Calculated properties

| Crystal | Symmetry | System | Theory | Remark | Result |
|---|---|---|---|---|---|
| indium gallium zinc oxide | R3m, #160 | Be replacing Ga (BeGa), ordered cell, q = +1, no phonon-electron scattering, n_def = 1e20 cm⁻³, isotropic average | r²SCAN + T-matrix and Boltzmann transport | this method missed its lab check on dopants that give free carriers; the defect's scattering is probably a little low; the real, disordered material conducts heat much less well | lattice thermal conductivity at 300 K (with only the defect's force-constant change) 17.8 W/(m K) |
| beta-silicon carbide | - | Co interstitial (Co_i), charge state -1, free-carrier scattering neglected | r²SCAN + T-matrix and Boltzmann transport | this method missed its lab check on dopants that give free carriers; the defect's scattering is probably a little low; may not be converged in the phonon mesh | lattice thermal conductivity at 300 K (1e17 defects/cm³) 503 W/(m K); lattice thermal conductivity at 300 K (1e18 defects/cm³) 485 W/(m K); lattice thermal conductivity at 300 K (1e19 defects/cm³) 400 W/(m K); lattice thermal conductivity at 300 K (1e20 defects/cm³) 232 W/(m K); lattice thermal conductivity at 300 K (1e21 defects/cm³) 92.6 W/(m K) |